Simulation summary

crystal, symmetry, case, theory, remark, result
surface-hydroxylated m-HfO₂(1̄11) (2.3 OH_t and 2.3 OH_br per nm²), -, "C atom (bonded to 2 H, N and C) of intact adsorbed HNEtMe, surface coverage 0.76 nm⁻²", PBEsol ΔSCF on r2SCAN+rVV10 geometries, not checked against measurements, "core-level C 1s binding-energy shift (relative to C bonded to 2 H, N and C in gaseous HNEtMe) -0.52 eV"
amorphous Si3N4 with 4.3 NH2 and 4.3 NH per nm², -, "reaction NH2* + H2O2 → OOH* + NH3 (surface group's replacement), simulation cell of area 1.16 nm²", rev-vdW-DF2//r2SCAN+rVV10, not checked against measurements; its edge-sharing tetrahedra may be unusually reactive; one patch of a glass that a learned potential made, "reaction energy after byproduct desorption, relative to the separated reactants -0.47 eV; reaction energy from isolated reactants to adsorbed products (before desorption) -0.77 eV; desorption energy E_des of the gaseous product 0.30 eV"
adsorbate-free Au(111) surface, -, "ordered monolayer of the carboxylic acid C11H5F17O2 (R-COOH → RCOO* + ½ H2, R = 1H,1H,2H,2H-perfluorodecyl), 3.43 molecules/nm², 1 per cell", rev-vdW-DF2, this kind of calculation missed its lab check; such tilts were far too large; without the herringbone reconstruction, tail tilt angle θ from the surface normal 36 deg
HfZrO4, Pc, "Y on Zr's site next to a vacancy of O, on the O site with 1 Hf + 2 Zr neighbours at a mean 2.11 Å, net spin 1 μB at charge -2 and 0 μB at charge -3", r2SCAN meta-GGA, one charge is never the lowest (negative U); the pair isn't bound at some charges; the host also self-traps holes; such energies were too low in their lab check, vertical emission energy for radiative hole capture at charge state -3 3.59 eV